DFT results

We ran hybrid DFT (HSE06) on Bi2SbAsS6Se2 (P1) (on the lattice of In2SbAsS6Se2) (remark: doubtful) and found that its orientationally averaged effective hole mass (harmonic average) is 0.809 m_0. We ran DFT (PBEsol) on tricalcium dinitride (Ca3N2) (P63/mmc, no. 194) and found that its orientationally averaged effective hole mass (harmonic average) is 1.615 m_0 and its median energy of optical transitions is 4.204 eV.